the gas-phase dissociative ionization e⁻ + RhCl(OH) → RhCl⁺ + OH + 2 e⁻ by CCSD(T)//ωB97X-D3(BJ) (remark: not checked against measurements) -> E_th (thermochemical, 0 K) 12.03 eV
reaction TiF3(OH)(g) + e⁻ → TiF2(OH)(g) + F⁻(g) by B2GP-PLYP-D3(BJ)//ωB97X-D3(BJ) (remark: not checked against measurements) -> E_th (thermochemical, 0 K) 2.37 eV